RhCoCu2Al6 (P3m1) by OFR2 → density of states within about 0.4 eV of the Fermi level 0.350 states/eV per atom
GaGe2Sb (I-42d), neutral Sb_Ga, 32-site supercell, all Δμ = 0 relative to the elemental phases by SevenNet-0 (machine-learned potential) → formation energy 0.36 eV
Mn4AlFeCo2C8 (C2) by PBEsol+DMFT → largest lasting moment of a d shell in the paramagnet 0.463 μB, largest instantaneous moment of a d shell 1.913 μB, mass enhancement of the quasiparticles 1.417
Ga3AlP3Sb (P3m1), Ni_Al (next to 3 P and 1 Sb), 1 in every 6 substituted by optPBE-vdW (remark: doubtful: it includes the strain energy of another functional's geometry) → substitution energy 1.60 eV
TaNi2Au (Fmmm) by GGA-PBEsol → volume 13.6 Å³ per atom
LaAgMo2O8 (silver lanthanum molybdate) (I-4) by r²SCAN → lattice constant a 5.372 Å, lattice constant c 11.59 Å
IrNi2 (I4/mmm) by PBEsol+DMFT → largest lasting moment of a d shell in the paramagnet 0.185 μB, largest instantaneous moment of a d shell 1.060 μB, mass enhancement of the quasiparticles 1.477
Cd2GeSiP4 (I-4) by BEEF-vdW → electron effective mass 0.11 electron masses
Pd2AuCu2 (Cmcm) by r²SCAN → volume 14.1 Å³ per atom
ThBrCl (P21/m), two-dimensional structure, layer number N = 1 by rVV10 → cleavage energy 0.30 J/m²
PbSnTe2 (Pmma), neutral Pb_Te (next to 4 Pb and 2 Sn), 32-atom host supercell by GGA-PBEsol → density of states within about 0.4 eV of the Fermi level 0.285 states/eV per atom
NaSnBr3 (sodium tin bromide) (Cmc21) by HSE → calculated smallest direct gap 3.195 eV, hole mass (harmonic mean over directions) 1.221 m_e
Y3CoTe (P21/m), (110) slab, 13.8 Å thick film by LDA → density of states within about 0.2 eV of the Fermi level 0.958 states/eV per atom
KLi3Ta4O12 (Im-3) by LDA → calculated widest gap near the Fermi level 2.958 eV, calculated gap between filled and empty levels 2.958 eV
Hf2TaSe6 (R-3), sheet, 1 layer by rVV10 (remark: doubtful) → density of states within about 0.2 eV of the Fermi level 0.454 states/eV per atom
PdSeO3 (palladium selenite), neutral V_Se in a sheet, 40-atom host supercell by HSE (remark: doubtful) → electron affinity 4.59 eV
Nb3IrPt2 (P4/mmm), (110) slab, 4.0 Å thick film by HSE → calculated band gap 0.00 eV
Hf2TiS6, neutral Ti vacancy in a sheet, 36-atom cell by GGA-PBEsol (remark: doubtful: the moment doesn't fit the electron count, so bands are partly filled on this k-mesh) → net spin moment of the cell 1.5 μB, largest spin moment on one atom 0.181 μB
Mg2ZnSSe2 (Cmc21), (100) slab, 18.5 Å thick film by rev-vdW-DF2 → electron affinity 3.82 eV
Ni2AuIn2 (P4/mbm) by HSE → calculated band gap 0.00 eV
Fe2CoGe (F-43m) by GGA-PBEsol (remark: doubtful: the average over energy may be far from the value at the Fermi level itself, and can even change the other way) → density of states within about 0.4 eV of the Fermi level 0.631 states/eV per atom, spin polarisation near the Fermi level -4.09 %
Y2RuCoSi2 (P-4m2), neutral H_i, 24-atom host supercell by HISS → density of states within about 0.4 eV of the Fermi level 0.336 states/eV per atom
MgCuAs (Pnma), neutral Mg vacancy (8-fold site), 48-atom cell, from the pure elements by MS0 (remark: doubtful: it includes the strain energy of another functional's geometry) → formation energy 0.82 eV
TiVO4 (Pmma), (100) slab, 5.7 Å thick film by r²SCAN → work function 4.83 eV
LiBaBi (P63/mmc), (11-20) surface, 9.9 Å film by r²SCAN → ionization energy 3.22 eV
NaH (Fm-3m), (001) surface, 14.3 Å film by r²SCAN → calculated band gap 3.84 eV
AgZnAlTe3 (P1) by HSE (remark: doubtful) → hole mass (harmonic mean over directions) 0.619 m_e
LaZn3Si (I4mm), (100) slab, 6.2 Å thick film by r2SCAN+SOC → density of states within about 0.2 eV of the Fermi level 0.440 states/eV per atom
Nowotny–Juza LiMgAs by GGA-PBEsol → bulk modulus 49 GPa
MoMnAs (F-43m), (110) surface, 11.9 Å film by GGA-PBEsol → largest spin moment on one atom 1.352 μB
LaRhGeO (P4/nmm), (100) slab, 10.3 Å thick film by GGA-PBEsol → surface energy 1.40 J/m²
Na3Ba2SrAsSb2 (Amm2) by PET-MAD-S 1.6 (machine-learned potential) → transverse speed of sound in a polycrystal 2.226 km/s, elastic Debye temperature 229.1 K